DFT results

We ran r2SCAN+rVV10 on CsTl5Bi2 in Immm and found that its reflectance at a wavelength of 450 nm is 59 %, its reflectance at a wavelength of 550 nm is 52 %, its reflectance at a wavelength of 633 nm is 51 % and its reflectance at a wavelength of 650 nm is 52 %. When NpSn3 in Pm-3m is calculated with r2SCAN, the N_6d(E_F) of Np in states/(eV·Np atom) is 0.33, the N_5f(E_F) of Np in states/(eV·Np atom) is 0.96, the N_5s(E_F) of Sn in states/(eV·Sn atom) is 0.061 and the N_5p(E_F) of Sn in states/(eV·Sn atom) is 0.29. When sulvanite-type Cu3VTe4 in P-43m is calculated with r2SCAN+rVV10, the average atomic basin volume of copper from Bader analysis is 15.7 Å3, the average atomic basin volume of vanadium from Bader analysis is 11.7 Å3 and the average atomic basin volume of tellurium from Bader analysis is 35.3 Å3. When YScSn in P4/nmm is calculated with r2SCAN, the unscreened plasma frequency is 2.22 eV, the RMS Fermi velocity is 2.84 ×10⁵ m/s, the ρλ is 29.6 ×10⁻¹⁶ Ω m², the minimum plasma energy ħω_p is 2.05 eV, the plasma frequency along the direction where it is highest is 2.30 eV and the product of bulk resistivity and mean free path (ρ_0λ) along the optimal axis is 27.7 ×10⁻¹⁶ Ω m². We ran HSE06 on BaSrYBiO6 in P222 and found that its calculated direct band gap is 3.72 eV, its calculated SOC-corrected band gap is 3.77 eV and its calculated spin-orbit-corrected direct band-gap energy is 3.77 eV. We ran r2SCAN on Ti3AgN in Pm-3m and found that its unscreened plasma frequency is 2.49 eV, its RMS Fermi velocity is 2.69 ×10⁵ m/s and its ρλ is 22.4 ×10⁻¹⁶ Ω m². When PbInBr3 in P21/m is calculated with r2SCAN shifted to the HSE06 gap + SOC, the calculated onset energy in excess of the band gap E_g is 0.03 eV, the E_onset (direct absorption, α = 10/μm) is 2.86 eV, the α_direct at λ = 589 nm is 0.00 per μm and the ideal solar cell efficiency η (thickness L = 0.5 μm, direct absorption) is 13.8 %. We ran r2SCAN on Hf2MnZn6 in P-3m1 and found that its average volume per atom is 15.7 Å^3/atom. When YPd2Zn3 in P6/mmm is calculated with r2SCAN, the elastic constant C11 is 171 GPa, the elastic constant C12 is 77.1 GPa, the elastic constant C13 is 91.0 GPa, the elastic constant C33 is 205 GPa and the elastic constant C44 is 44.9 GPa. When TaNiRhZn in I-4m2 is calculated with r2SCAN (remark: metallic, and in good metals electrons carry most of the heat), the bulk-to-shear modulus ratio is 3.18, the speed of longitudinal sound waves is 5.05 km/s, the shear sound velocity is 2.38 km/s, the average sound velocity is 2.68 km/s, the Debye temperature θ_D is 333 K and the lower limit of lattice thermal conductivity is 0.95 W m⁻¹ K⁻¹. We ran r2SCAN on Zr2RhZn in P4/mmm and found that its ε_1 at 633 nm is -4.7 and its Im(ε) at 633 nm is 23. When C14H8Cl4N2OS in P-1 is calculated with r2SCAN+rVV10, the magnitude of the S quadrupole coupling constant is 34.1 MHz and the highest-frequency S NQR line is 18.7 MHz.